Computed values

| crystal | space group | system | method | vibrational energy ħω of Br in the fixed host (lowest of three modes) [meV] | vibrational energy ħω of Br in the fixed host (middle of three modes) [meV] | vibrational energy ħω of Br in the fixed host (highest of three modes) [meV] |
|---|---|---|---|---|---|---|
| Cu (copper) | Fm3̄m, cubic | Br in an interstitial position (Brᵢ), another low site, Br takes a site of Cu and pushes that atom out, Br next to 9 Cu, host Cu displaced off the lattice sites, 0.53 Å from the nearest ideal Cu site | r2SCAN | 17 | 18 | 25 |